* MoWPt4Co2 in Amm2, periodic 1/1 multilayer: EAM (force field) average volume per atom 14.5 Å³ per atom
* Mo2SiP in P21/c, periodic 2/2 multilayer: r2SCAN meta-GGA heat of formation -0.42 eV atom⁻¹
* CsCl-type ScPd: WC+SOC density of electronic states g(E) within roughly 0.4 eV on either side of the Fermi level 0.721 states/eV per atom
* Ti10VCr in P-62m, 2 + 2 superlattice: r2SCAN meta-GGA magnetic moment per atom 0.25 μB/atom